First-principles data

- LaRe2B2 (lanthanum rhenium boride) (space group I4/mmm): PET-OMat-S (machine-learned potential) compression modulus 103 GPa
- Sr2TeBr2 (space group R-3m): MACE-MPA-0+D3(BJ) (machine-learned potential) compression modulus 14 GPa
- FeCo3Ag intermetallic (space group Cmcm): PET-OMat-S (machine-learned potential) compression modulus 173 GPa
- IrCoGe2Si2 (space group R-3m): MACE-MPA-0 (machine-learned potential) compression modulus 161 GPa